Computed values

- gaseous CoCp(vtms), name: (cyclopentadienyl)(vinyltrimethylsilane)cobalt: ωB97M-V//ωB97X-D3(BJ) proportion of Co 3d character in the vertically ionised molecular orbital 72 %, proportion of C 2p character in the vertically ionised molecular orbital 24 %, RMS radius of the orbital vacated by vertical ionization 1.4 Å
- gaseous CoCp(CO)(NCMe), name: (acetonitrile)(carbonyl)(cyclopentadienyl)cobalt: ωB97M-V//ωB97X-D3(BJ) (remark: a ground state's spin is unsure) proportion of Co 3d character in the vertically ionised molecular orbital 72 %, proportion of C 2p character in the vertically ionised molecular orbital 22 %, RMS radius of the orbital vacated by vertical ionization 1.5 Å